Calculated properties

formula; case; functional; remark; Hirshfeld atomic spin moment, Y [μ_B]; total magnetic moment [μ_B]
single Y atom on Se-deficient freestanding monolayer 1T-HfSe2, one Se atom removed from the top surface; at the transition state for passing through; r2SCAN+rVV10; the spin state depends on the k-mesh; 0.05; 1
single Y atom on freestanding pristine monolayer 1T-SnS2; at its deepest site; r2SCAN+rVV10; the spin state depends on the k-mesh; 0.03; 1
one Y atom on free-standing graphene with a divacancy whose 4 rim atoms each carry one H; at the transition state for passing through; r2SCAN+rVV10; the spin state depends on the k-mesh; 0.04; 0.99